Computed values

## InAlAsSb (P3m1), neutral In vacancy (V_In) (next to 4 As), vs. pure elements, 36 atoms/cell
DFT-PBEsol results
defect formation energy: 2.86 eV

## lautite (CuAsS) (Pnma), neutral Cu self-interstitial (Cu_i), vs. pure elements, 24 atoms/cell
DFT-PBE results
defect formation energy: 1.62 eV

## Na2AuSn (F-43m), neutral Au vacancy, 32-atom cell, from the pure elements
DFT (r2SCAN) results
remark: doubtful: it includes the strain energy of another functional's geometry
defect formation energy: 1.66 eV

## Ru3Pt (Imm2), neutral Ru-on-Pt antisite, 36-atom cell, Ru-rich
MACE-MPA-0 (machine-learned potential) results
defect formation energy: -0.17 eV

## LaNiBN (P4/nmm), neutral La vacancy, 32-atom cell, from the pure elements
MACE-MPA-0 (machine-learned potential) results
defect formation energy: 3.78 eV

## HfSe2, neutral Se vacancy in a sheet, 36-atom cell, Hf-rich
DFT-PBEsol results
defect formation energy: 0.97 eV

## hexagonal La2O2S (P-3m1), neutral La vacancy (V_La), vs. pure elements, 30 atoms/cell
MACE-MPA-0+D3(BJ) (machine-learned potential) results
defect formation energy: 9.55 eV

## ZnTe (P6_3mc), neutral Zn vacancy (V_Zn) (site 2 of 2), supercell size: 32 atoms, chemical potential limit: Te-rich
DFT-PBEsol results
defect formation energy: 1.34 eV

## Ir2AgCu2Al5 (Cm), neutral Al vacancy (V_Al) (next to 2 Ag, 2 Al, 3 Cu and 3 Ir), vs. pure elements, 30 atoms/cell
PET-OMAD-S (machine-learned potential) results
defect formation energy: 2.27 eV

## SeS (C2), neutral Se-on-S antisite defect (Se_S) (site 2 of 2), supercell size: 24 atoms, chemical potential limit: S-rich
DFT-PBEsol results
defect formation energy: -0.16 eV

## In6GaAs7 (P1), neutral Ga interstitial, 28-atom cell, from the pure elements
PET-OMAD-S (machine-learned potential) results
defect formation energy: 1.54 eV

## CuAlSSe (Cm), neutral S vacancy, under -2.25% of biaxial strain in the (11-20) plane (on the ordered crystal's own axes), 36-atom cell, from the pure elements
PET-MAD-S 1.6 (machine-learned potential) results
defect formation energy: 2.49 eV

## ZrNbN2 (P-6m2), neutral Nb vacancy (V_Nb), vs. pure elements, 36 atoms/cell
PET-OMAD-S (machine-learned potential) results
defect formation energy: 3.43 eV

## Ga3Al3As5Sb (P3m1), neutral Al self-interstitial (Al_i), vs. pure elements, 36 atoms/cell
PBE+D3 results
remark: doubtful: it includes the strain energy of another functional's geometry
defect formation energy: 2.28 eV

## GaAlO3 (R32), neutral H interstitial (H_i), vs. pure elements, 40 atoms/cell
r2SCAN+D3(BJ) results
defect formation energy: 4.08 eV

## Zn2SSe (P-4m2), neutral S-on-Se antisite, 32-atom cell, from the pure elements
DFT-PBEsol results
defect formation energy: -0.31 eV